DFT results

Compound & Symmetry & Functional & Result \\
\hline
monoclinic BaGa$_{2}$As$_{2}$ & P2$_{1}$/c & r2SCAN+rVV10 & theoretical band gap E$_{g}$ 1.47 eV \\
(22$\bar{1}$) monoclinic TlCu$_{2}$Te$_{3}$ surface & Cc & r2SCAN+rVV10 & specific surface energy 0.52 J m-2 \\